DFT results

## tetragonal HfZr₅Ru₄ (P4/mmm), Pt on the Ru site (site 1 of 2), 25% Pt doping
DFT-PBEsol results
N(E) within ~0.4 eV of EF: 0.704 states/eV per atom

## hexagonal Co₂Al₅ (P6₃/mmc), Ga on the Co site (12-fold site), 1 of 8 replaced
DFT (r2SCAN) results
N(E) within ~0.4 eV of EF: 0.332 states/eV per atom

## rhombohedral AuSn₂Sb (R3m), neutral Sn monovacancy (site 1 of 2), supercell of 28 atoms
DFT-PBEsol results
N(E) within ~0.4 eV of EF: 0.494 states/eV per atom

## tetragonal Ag₉ZnIn₂ (P4/mmm), neutral Ag self-interstitial, supercell of 24 atoms
DFT-PBEsol results
N(E) within ~0.4 eV of EF: 0.272 states/eV per atom